DFT results

- the reaction N(CH3)2* → CH3NCH2* + H* on Al-terminated Al3Ta(110): RPBE//rev-vdW-DF2 (remark: not checked against measurements) surface reaction energy ΔE, each adsorbate in its own cell 1.18 eV
- freestanding ZrO$_{2}$ membrane with (110) faces and 6 cation layers, derived from the tetragonal P42/nmc polymorph, indices w.r.t. 3.6×3.6×5.2 Å cell, O swapped for 2 Cl on both sides, 1× per side per 26 Å²: r²SCAN+rVV10 (remark: not checked against measurements; it may have no barrier to the lower form; only metastable) surface stress along the 5.08 Å cell edge (tensile positive) -5.17 N/m, surface stress component perpendicular to the 5.08 Å axis (positive in tension) -3.53 N/m, shear surface stress abs(f$_{12}$) (axis 1 along the 5.08 Å lattice vector) 0.71 N/m
- cubic Cu (#225), He–vacancy complex: r²SCAN+rVV10 on rescaled r²SCAN geometries (remark: not checked against measurements) log10 of the vacancy concentration per host atom required to trap 50% of the He at 100 °C -36.2, log10 of the vacancy concentration per host atom required to trap 50% of the He at 400 °C -19.9, log10 of the vacancy concentration per host atom required to trap 50% of the He at 800 °C -12.4
- amorphous HfO$_{2}$ film surface with an areal OH density of 6.7/nm², reaction O-H* + HfCp2Cl2 → O-Hf(C5H5)2Cl* + HCl (HfCp2Cl2 = dichlorobis(cyclopentadienyl)hafnium) at a full inhibitor layer of aniline (bound by aniline + OH* → C6H6N* + H2O; 4.2 per nm²), surface cell area 1.19 nm², p = 10 Pa: transition-state theory on optB88-vdW//r²SCAN+rVV10 (remark: not checked against measurements; from a constrained structure, not a true saddle; one patch of a glass that a learned potential made; with estimated vibrations) lg(k/s⁻¹) for the reaction starting from the adsorbed state, 250 °C -30.5
- wurtzite BeO, (Vac$_{O}$–Vac$_{O}$) defect complex, net charge +2 e: r2SCAN (remark: such values missed their lab check) initial-state ΔE$_{B}$(O 1s) w.r.t. perfect crystal (avg. of 2 atoms at r = 2.3 Å from defect center, lower-valued of 2 site types at this r) 1.31 eV, initial-state ΔE$_{B}$(O 1s) w.r.t. perfect crystal (avg. of 2 atoms at r = 2.3 Å from defect center, higher-valued of 2 site types at this r) 1.52 eV, initial-state O 1s core-level binding-energy shift relative to the perfect crystal, averaged over 2 atoms 3.3 Å from the defect center 1.52 eV, initial-state O 1s core-level binding-energy shift relative to the perfect crystal, averaged over 2 atoms 3.5 Å from the defect center 0.94 eV, initial-state chemical shift of the oxygen 1s binding energy for one atom 3.9 Å from the centre of the defect, referenced to the perfect lattice 1.47 eV
- single Sc atom adsorbed on a suspended 2H-WSe$_{2}$ monolayer: rev-vdW-DF2 (remark: the same atoms are lower as another defect; such values missed their lab check) (+/0) defect level above the top of the valence band 0.79 eV, (+/0) defect level below the bottom of the conduction band 0.81 eV, defect level ε(+1/0) with respect to the vacuum level -4.52 eV, (0/-) defect level above the top of the valence band 1.86 eV, (0/-) defect level below the bottom of the conduction band -0.26 eV, defect level ε(0/-1) with respect to the vacuum level -3.45 eV
- interstitial O in amorphous In-Zn oxide (In:Zn = 5:1), at a site where it rests at charge 0 as a peroxide ion, with O bonded to In at 2.11 Å, In at 2.27 Å, and O bonded to Zn at 2.15 Å, In at 2.23 Å, In at 2.23 Å: HSE06 (remark: a learned potential made the glass; not checked against measurements, and a related check on crystals missed; a single hole may be bound too weakly; one site in one model) effective electron correlation energy (U) -1.41 eV
- dried amorphous SiO2, with strained, exposed Si and 1.4 free OH per nm², C atom (in C2H4O; bonded to 3 H and C) of reacted MeCHO (inserted into a surface Si-O bond), coverage 0.69 per nm²: PBEsol ΔSCF on r²SCAN+rVV10 geometries (remark: its lab check passed, but had no case like this; one small patch, and a learned potential made the glass; the surface is metastable, as it has a lower form; other products may be lower) binding energy E$_{b}$ of the carbon 1s level with respect to the vacuum level of the surface without adsorbates (calibrated to one measured line) 290.41 eV
- tetragonal titanium aluminum nitride (TiAlN$_{2}$) (#141), Na$_{Al}$ center, ordered phase of the alloy: optB86b-vdW on r²SCAN geometries (remark: not checked against measurements) Na impurity formation energy, referenced to bulk Na and bulk Al 1.61 eV
- interstitial H near the interface of amorphous Al2O3 on β-Ga2O3(-201), 4.0 Å into the β-Ga2O3 from interface 2, bonded to 1 O at charge +1, bonded to 2 Ga at charge -1: r2SCAN (remark: one site in one model; one charge is only metastable; the same calculation in HSE06 missed its lab check) (+1/-1) CTL referenced to the VBM of β-Ga$_{2}$O$_{3}$ 3.44 eV
- gas-phase abstraction reaction of SnCl$_{4}$ with CH$_{3}$ to give SnCl$_{3}$ and CH$_{3}$Cl: CCSD(T)//ωB97X-D3(BJ) (remark: the same calculation in ωB97M-V missed its lab check on activation energies; its basis overbinds saddles with such heavy atoms, so the barrier is probably too low) enthalpic barrier at 298 K from infinitely separated reactants along the doublet reaction path 55.8 kJ/mol
- 4H-SiC(0001), with one OH on each top Si atom, ordered monolayer of the silanetriol C12H28O3Si (O-H* + R-Si(OH)3 → O-Si(OH)2R* + H2O, R = dodecyl), 4.07 molecules per nm², 1 per cell: rev-vdW-DF2 (remark: on the hexagonally stacked one of this polytype's two terraces; the silanes aren't cross-linked) total number of gauche linkages in the tails 0 per cell, ⟨N$_{bonds}$⟩ (molecule–surface) 1 per molecule, adsorbate–surface Si–O bond length 1.65 Å
- bond scission of adsorbed CCHCHCHCC that gives CCHCCHCC* and H* on ruthenium (10$\bar{1}$5): rev-vdW-DF2 (remark: this method missed its lab check; the barrier may be far too high, as the path may not begin at the reactant's lowest pose) reaction barrier measured from the adsorbed reactant 1.48 eV
- Si(100)-(2×1), with one H on each dimer atom, etch step (*Si)2(*SiH)Si(CH3) + HF(g) → (*Si)2SiF(CH3) + *SiH2 (HF breaking the Si-Si dimer bond), 1.18 nm² cell: HSE06-D3(BJ)//r²SCAN+rVV10 with a ωB97M-V cluster correction (remark: r2SCAN+rVV10 missed its lab check on barriers) activation energy E$_{a}$ with respect to the adsorbed reactant state 1.72 eV, energy of the transition state with respect to the infinitely separated reactants 1.58 eV, E$_{a}$ (reverse) 2.84 eV
- non-crystalline Si$_{3}$N$_{4}$ with 4.3 surface NH$_{2}$ and 4.3 surface NH per square nanometer, bis(2,4-dimethylpentadienyl)ruthenium adsorbed on a full inhibitor layer of acetylacetone (enol) (bound by Hacac + NH2* → C5H7O2* + NH3; 3.4 per nm²), A = 1.16 nm² per cell: transition-state theory on HSE06-D3(BJ)//r²SCAN+rVV10 (remark: not checked against measurements; one patch of a glass that a learned potential made; the slab has a lower form; with estimated vibrations) log10 of the first-order rate constant for molecular desorption in s⁻¹ at 150 °C 11.8
- (1 0 $\bar{3}$)//($\bar{5}$ 3 6) asymmetric boundary (90°) in Os$_{2}$Al$_{3}$-structured Ru$_{2}$Al$_{3}$: PBEsol (remark: not checked against measurements) γ$_{GB}$ 1.59 J m-2
- an isolated pair of neutral Ar and Fe atoms, lowest electronic state found, relative to the separate atoms: scalar-relativistic r²SCAN (remark: not checked against measurements) interaction energy at a separation of 3 Å 0.048 eV
- C dangling bond (backed by three Si) near the interface of nitrided SiO2 on 4H-SiC(11-20), 0.8 Å deep in the 4H-SiC, measured from interface 2: HSE06 (remark: one site in one model; this method failed its lab check) spacing of the (q/q−1) and (q+1/q) charge transition levels, U_eff = ε(q/q−1) − ε(q+1/q), at q = 0 2.10 eV
- tetragonal (P4mm) BaTiO$_{3}$(001) sandwiched between short-circuited Al(001) electrodes, 17 cation planes thick, ending in TiO2, fcc Al strained to fit the film, abrupt single-domain model, at the interface that the polarization points away from: r²SCAN+rVV10 (remark: not checked against measurements) interlayer spacing between the last cation layer of the film and the first electrode layer 2.11 Å, buckling of the first electrode layer 0.00 Å, QTAIM charge per unit area on the closer half of the electrode 6.35 e/nm², mean O Bader charge (outermost O sites of the film) -1.47 e, Δz$_{max}$ of the film's O beyond its outermost cations 0.24 Å
- NF3 adsorbed on hydroxylated anatase TiO2(001), with 4.7 terminal OH per nm², coverage 0.78 per nm², reacted: split into NO (with O from the surface, unbound) and 3 × F (on Ti), 3 F-N bonds opened: r²SCAN+rVV10 (remark: not checked against measurements; the real surface's reconstruction is left out; other products may be lower) adsorption energy with surface reaction, referenced to the gas-phase molecule (exothermic negative) -4.58 eV
- tellurium–lanthanum neutral-atom pair in isolation, b = 0 trajectory on the lowest electronic state found, as a function of relative translational energy: scalar-relativistic r²SCAN (remark: not checked against measurements) internuclear separation at closest approach for E = 300 eV 1.022 Å, internuclear separation at closest approach for E = 1000 eV 0.746 Å, internuclear separation at closest approach for E = 3000 eV 0.537 Å
- otherwise clean Si(001)-2×1, with one Ge atom just under the site, reaction SiH2Cl* → SiHCl* + H* (decomposition of an adsorbed fragment; the group's H moves to a surface Si atom that is three or more bonds from its site, and its Si atom bonds to a surface Si atom that is two bonds from its site) at the two atoms of one dimer (Si-SiH2Cl and Si-Cl), 2.36 nm² cell: r²SCAN+rVV10 (remark: a bare dimer is flat rather than buckled in some state) ΔE$_{ZPE}$ of the reaction 0.01 eV
- amorphous InGaZnO$_{4}$, Ga atom (bonded to 4 O; 2.92 Å from the defect) at an O vacancy holding one H (charge +1; as H on metal; the missing O was bonded to 1 In, 1 Ga and 1 Zn; nearest metals Zn at 1.9 Å, Ga at 2.0 Å, In at 2.2 Å, Ga at 2.6 Å and Ga at 2.9 Å): r2SCAN (remark: not checked against measurements; a learned potential made the glass; without the cell's charged background, about 0.2 eV higher per unit of positive charge; with the core hole its sign may differ) Ga 1s binding energy shift in the initial-state approximation, relative to the Ga mean in the pristine film 0.03 eV, change in the atom's initial-state Ga 1s binding energy on introducing the defect 0.09 eV
- gas-phase electron-impact dissociative ionization PbI$_{3}$ + e⁻ → I⁺ + PbI$_{2}$ + 2e⁻: CCSD(T)//ωB97X-D3(BJ) (remark: not checked against measurements) E$_{th}$ (thermochemical, 0 K) 10.75 eV